{"compound": "Ba6MgAu3", "space_group": "P2_1/m", "method": "r²SCAN", "mean atoms-in-molecules (AIM) basin volume for Ba [Å3]": 41.9, "mean atoms-in-molecules (AIM) basin volume for Mg [Å3]": 54.5, "mean atoms-in-molecules (AIM) basin volume for Au [Å3]": 46.3}
{"compound": "ScHf2Si2", "space_group": "P4/mbm", "method": "r²SCAN", "mean atoms-in-molecules (AIM) basin volume for Sc [Å3]": 11.7, "mean atoms-in-molecules (AIM) basin volume for Hf [Å3]": 17.2, "mean atoms-in-molecules (AIM) basin volume for Si [Å3]": 22.5}
{"compound": "Li2CoCrS4", "space_group": "C2/m", "method": "r²SCAN", "mean atoms-in-molecules (AIM) basin volume for Li [Å3]": 3.5, "mean atoms-in-molecules (AIM) basin volume for Co [Å3]": 9.3, "mean atoms-in-molecules (AIM) basin volume for Cr [Å3]": 9.3, "mean atoms-in-molecules (AIM) basin volume for S [Å3]": 23.6}
{"compound": "ZrTiGe", "space_group": "P-62m", "method": "r²SCAN", "mean atoms-in-molecules (AIM) basin volume for Zr [Å3]": 16.5, "mean atoms-in-molecules (AIM) basin volume for Ti [Å3]": 12.9, "mean atoms-in-molecules (AIM) basin volume for Ge [Å3]": 24.9}
{"compound": "C5H9Cl2O3V", "space_group": "C2/c", "method": "r2SCAN+rVV10", "mean atoms-in-molecules (AIM) basin volume for V [Å3]": 7.3, "mean atoms-in-molecules (AIM) basin volume for H [Å3]": 6.4, "mean atoms-in-molecules (AIM) basin volume for C [Å3]": 7.8, "mean atoms-in-molecules (AIM) basin volume for O [Å3]": 14.2, "mean atoms-in-molecules (AIM) basin volume for Cl [Å3]": 28.9}
{"compound": "Ca2IrC2", "space_group": "P-3m1", "method": "r²SCAN", "mean atoms-in-molecules (AIM) basin volume for Ca [Å3]": 14.5, "mean atoms-in-molecules (AIM) basin volume for Ir [Å3]": 31.2, "mean atoms-in-molecules (AIM) basin volume for C [Å3]": 16.0}
{"compound": "NaIn(SeO4)2", "space_group": "C2/m", "method": "r²SCAN", "mean atoms-in-molecules (AIM) basin volume for Na [Å3]": 8.9, "mean atoms-in-molecules (AIM) basin volume for In [Å3]": 11.5, "mean atoms-in-molecules (AIM) basin volume for Se [Å3]": 8.4, "mean atoms-in-molecules (AIM) basin volume for O [Å3]": 16.4}
{"compound": "C18H15NO3", "space_group": "P-1", "method": "r2SCAN+rVV10", "mean atoms-in-molecules (AIM) basin volume for C [Å3]": 10.1, "mean atoms-in-molecules (AIM) basin volume for H [Å3]": 6.1, "mean atoms-in-molecules (AIM) basin volume for O [Å3]": 16.2, "mean atoms-in-molecules (AIM) basin volume for N [Å3]": 12.9}
{"compound": "Sc3ZnN", "space_group": "Pm-3m", "method": "r²SCAN", "mean atoms-in-molecules (AIM) basin volume for Sc [Å3]": 12.1, "mean atoms-in-molecules (AIM) basin volume for Zn [Å3]": 33.9, "mean atoms-in-molecules (AIM) basin volume for N [Å3]": 14.3}
{"compound": "Ag2PdO2", "space_group": "Immm", "method": "r²SCAN", "mean atoms-in-molecules (AIM) basin volume for Ag [Å3]": 16.7, "mean atoms-in-molecules (AIM) basin volume for Pd [Å3]": 14.2, "mean atoms-in-molecules (AIM) basin volume for O [Å3]": 10.3}
{"compound": "Pb2Fe(CN)6", "space_group": "P-3", "method": "r2SCAN+rVV10", "mean atoms-in-molecules (AIM) basin volume for Pb [Å3]": 25.2, "mean atoms-in-molecules (AIM) basin volume for Fe [Å3]": 7.8, "mean atoms-in-molecules (AIM) basin volume for C [Å3]": 10.1, "mean atoms-in-molecules (AIM) basin volume for N [Å3]": 18.7}
{"compound": "LaYAgAu", "space_group": "F-43m", "method": "r²SCAN", "mean atoms-in-molecules (AIM) basin volume for La [Å3]": 22.6, "mean atoms-in-molecules (AIM) basin volume for Y [Å3]": 17.5, "mean atoms-in-molecules (AIM) basin volume for Ag [Å3]": 28.6, "mean atoms-in-molecules (AIM) basin volume for Au [Å3]": 32.9}
{"compound": "Rb3Ho2BiS6", "space_group": "C2/m", "method": "r2SCAN+rVV10", "mean atoms-in-molecules (AIM) basin volume for Rb [Å3]": 27.1, "mean atoms-in-molecules (AIM) basin volume for Ho [Å3]": 15.5, "mean atoms-in-molecules (AIM) basin volume for Bi [Å3]": 22.1, "mean atoms-in-molecules (AIM) basin volume for S [Å3]": 31.9}
{"compound": "Ba4AgCuO6", "space_group": "Cmcm", "method": "r2SCAN+U", "mean atoms-in-molecules (AIM) basin volume for Ag [Å3]": 19.6, "mean atoms-in-molecules (AIM) basin volume for Ba [Å3]": 23.7, "mean atoms-in-molecules (AIM) basin volume for Cu [Å3]": 11.3, "mean atoms-in-molecules (AIM) basin volume for O [Å3]": 14.4}
{"compound": "CaAu2P", "space_group": "Cm", "method": "r²SCAN", "mean atoms-in-molecules (AIM) basin volume for Ca [Å3]": 14.3, "mean atoms-in-molecules (AIM) basin volume for Au [Å3]": 27.4, "mean atoms-in-molecules (AIM) basin volume for P [Å3]": 17.9}
{"compound": "Sr3Pt2Sn7", "space_group": "Cmmm", "method": "r²SCAN", "mean atoms-in-molecules (AIM) basin volume for Sr [Å3]": 19.9, "mean atoms-in-molecules (AIM) basin volume for Pt [Å3]": 28.6, "mean atoms-in-molecules (AIM) basin volume for Sn [Å3]": 29.6}